Simulation summary

monoclinic Ba2FeO4(001) slab in P21/c; DFT (r2SCAN); surface energy: 0.60 J/m²
CdAsP in I212121, (010) surface; DFT (r2SCAN); surface energy: 0.60 J/m²
rhombohedral Sc3TiO6(11-23) slab in R-3; DFT (r2SCAN) (remark: may be polar); surface energy: 1.38 J/m²
orthorhombic Hf8RuTe6(012) slab in Pmmn; DFT (r2SCAN); surface energy: 0.73 J/m²
tetragonal Sc3TaRu4(314) slab in I4/mmm; DFT (r2SCAN); surface energy: 2.48 J/m²
orthorhombic Bi2InTaO7(101) slab in Imma; DFT (r2SCAN); surface energy: 0.79 J/m²
hexagonal WRu3(10-13) slab in P63/mmc; r²SCAN+rVV10; surface energy: 3.36 J/m²
tetragonal Ba4OF6(100) slab in P42/nmc; DFT (r2SCAN); surface energy: 0.48 J/m²
cubic Nb6AlSn(210) slab in Pm-3; DFT (r2SCAN); surface energy: 2.07 J/m²
tetragonal BaSn2P2(001) slab in P42mc; DFT (r2SCAN) (remark: may be polar); surface energy: 0.56 J/m²
monoclinic Sc6Zr2N(100) slab in C2/c; DFT (r2SCAN); surface energy: 1.37 J/m²
tetragonal NbPd7(001) slab in I4/mmm; DFT (r2SCAN); surface energy: 1.62 J/m²